DFT results

ωB97M-V//ωB97X-D3(BJ) run on gas-phase fragmentation [Se(OH)]⁺ → Se⁺ + OH (remark: not checked against measurements) finished: ΔE_diss(0 K) = 3.40 eV
ωB97M-V//ωB97X-D3(BJ) run on the gas-phase dissociation GeCl2Br⁻ → GeClBr + Cl⁻ (remark: not checked against measurements) finished: ΔE_diss(0 K) = 2.23 eV
ωB97M-V//ωB97X-D3(BJ) run on gas-phase reaction RhCl(CO)⁻ → Rh(CO) + Cl⁻ (remark: not checked against measurements) finished: ΔE_diss(0 K) = 2.41 eV
ωB97M-V//ωB97X-D3(BJ) run on gas-phase dissociation Ru(EtCp)Me⁺ → Ru(EtCp)⁺ + CH3 (remark: not checked against measurements) finished: ΔE_diss(0 K) = 1.74 eV
ωB97M-V//ωB97X-D3(BJ) run on gas-phase dissociation GaMe2Et⁺ → GaMe2 + C2H5⁺ (remark: not checked against measurements) finished: ΔE_diss(0 K) = 2.90 eV
ωB97M-V//ωB97X-D3(BJ) run on InF2(NH2)⁺ → F⁺ + InF(NH2) in the gas phase (remark: not checked against measurements) finished: ΔE_diss(0 K) = 12.27 eV
ωB97M-V//ωB97X-D3(BJ) run on WCl2Br⁺ → Br⁺ + WCl2 in the gas phase (remark: not checked against measurements; a ground state's spin is unsure) finished: ΔE_diss(0 K) = 7.23 eV
ωB97M-V//ωB97X-D3(BJ) run on gas-phase dissociation MoCpMe2⁺ → MoCpMe + CH3⁺ (remark: not checked against measurements; a ground state's spin is unsure) finished: ΔE_diss(0 K) = 5.87 eV
ωB97M-V//ωB97X-D3(BJ) run on reaction SiCl(NH2)3⁺(g) → SiCl(NH2)2(g) + NH2⁺(g) (remark: not checked against measurements) finished: ΔE_diss(0 K) = 6.95 eV
ωB97M-V//ωB97X-D3(BJ) run on dissociation of rearranged H2CN⁺ into CH2 and N⁺ in the gas phase, parent molecule: methaniminyl radical (remark: not checked against measurements) finished: ΔE_diss(0 K) = 13.63 eV
ωB97M-V//ωB97X-D3(BJ) run on gas-phase I-loss channel [IrI(CO)2]⁺ → [Ir(CO)2]⁺ + I (remark: not checked against measurements; a ground state's spin is unsure) finished: ΔE_diss(0 K) = 2.17 eV
ωB97M-V//ωB97X-D3(BJ) run on gas-phase reaction SiHCl2⁻ → SiCl2 + H⁻ (remark: not checked against measurements) finished: ΔE_diss(0 K) = 3.51 eV
ωB97M-V//ωB97X-D3(BJ) run on the gas-phase dissociation NHEt⁺ (rearranged) → NEt + H⁺, parent molecule: ethylaminyl radical (remark: not checked against measurements) finished: ΔE_diss(0 K) = 11.80 eV
ωB97M-V//ωB97X-D3(BJ) run on the gas-phase dissociation OsO2F⁺ → OsOF⁺ + O (remark: not checked against measurements; a ground state's spin is unsure; spin-contaminated) finished: ΔE_diss(0 K) = 5.09 eV
ωB97M-V//ωB97X-D3(BJ) run on gas-phase Cl-loss channel [WCl5]⁺ → [WCl4]⁺ + Cl (remark: not checked against measurements) finished: ΔE_diss(0 K) = 2.08 eV
ωB97M-V//ωB97X-D3(BJ) run on gas-phase dissociation LaHEt2⁺ (rearranged) → LaEt2 + H⁺ (remark: not checked against measurements) finished: ΔE_diss(0 K) = 9.65 eV
ωB97M-V//ωB97X-D3(BJ) run on PtCl(CO)⁺ → Cl⁺ + Pt(CO) in the gas phase (remark: not checked against measurements; unsure, as CCSD(T) disagrees) finished: ΔE_diss(0 K) = 6.40 eV
ωB97M-V//ωB97X-D3(BJ) run on gas-phase dissociation Si(CH2tBu)Cl3⁻ → Si(CH2tBu)Cl2⁻ + Cl (remark: not checked against measurements) finished: ΔE_diss(0 K) = 2.78 eV
ωB97M-V//ωB97X-D3(BJ) run on the gas-phase dissociation In(OiPr)3⁺ → In(OiPr)2⁺ + OiPr (remark: not checked against measurements) finished: ΔE_diss(0 K) = 1.46 eV
ωB97M-V//ωB97X-D3(BJ) run on gas-phase dissociation n-C3F7OCF=CF2⁺ → CF2CFOCF2CF2 + CF3⁺, parent molecule: perfluoro(propyl vinyl ether) (remark: not checked against measurements) finished: ΔE_diss(0 K) = 3.53 eV
ωB97M-V//ωB97X-D3(BJ) run on the gas-phase dissociation CF3CH2I⁺ → CF3⁺ + CH2I, parent molecule: 1,1,1-trifluoro-2-iodoethane (remark: not checked against measurements) finished: ΔE_diss(0 K) = 3.34 eV
ωB97M-V//ωB97X-D3(BJ) run on gas-phase dissociation tBuNHNH2⁺ → (CH3)3CNNH2⁺ + H, parent molecule: tert-butylhydrazine (remark: not checked against measurements) finished: ΔE_diss(0 K) = 2.71 eV
ωB97M-V//ωB97X-D3(BJ) run on gas-phase reaction TiF3(NH2)⁻ → TiF2(NH2) + F⁻ (remark: not checked against measurements) finished: ΔE_diss(0 K) = 3.59 eV
ωB97M-V//ωB97X-D3(BJ) run on gas-phase dissociation ZnMe(NC4H8)⁻ → Zn(NC4H8)⁻ + CH3, ligand: pyrrolidino (remark: not checked against measurements; the ion is at best metastable) finished: ΔE_diss(0 K) = 1.54 eV
ωB97M-V//ωB97X-D3(BJ) run on gas-phase dissociation Sc(vinyl)Cl2⁻ (rearranged) → Sc(vinyl)Cl⁻ + Cl (remark: not checked against measurements) finished: ΔE_diss(0 K) = 5.63 eV
ωB97M-V//ωB97X-D3(BJ) run on unimolecular decomposition NbF2Cl2⁻ → F + NbFCl2⁻ in vacuum (remark: not checked against measurements; a ground state's spin is unsure) finished: ΔE_diss(0 K) = 5.80 eV
ωB97M-V//ωB97X-D3(BJ) run on gas-phase fragmentation of the MoCl2(CO)3⁻ anion to MoCl2(CO)2⁻ and neutral CO (remark: not checked against measurements) finished: ΔE_diss(0 K) = 1.18 eV
ωB97M-V//ωB97X-D3(BJ) run on loss of PF3 from gas-phase Mo(PF3)5⁺ to form Mo(PF3)4⁺ (remark: not checked against measurements) finished: ΔE_diss(0 K) = 1.44 eV
ωB97M-V//ωB97X-D3(BJ) run on the gas-phase dissociation BaF2⁻ → BaF⁻ + F (remark: not checked against measurements) finished: ΔE_diss(0 K) = 5.76 eV
ωB97M-V//ωB97X-D3(BJ) run on gas-phase decomposition of the Hf(NCO)3⁻ anion to NCO⁻ and neutral Hf(NCO)2 (remark: not checked against measurements) finished: ΔE_diss(0 K) = 3.16 eV
ωB97M-V//ωB97X-D3(BJ) run on the gas-phase dissociation InH(NMe2)2⁻ → InH(NMe2)⁻ + NMe2 (remark: not checked against measurements) finished: ΔE_diss(0 K) = 1.40 eV
ωB97M-V//ωB97X-D3(BJ) run on gas-phase dissociation MgCpBr⁺ → MgBr⁺ + Cp (remark: not checked against measurements) finished: ΔE_diss(0 K) = 2.38 eV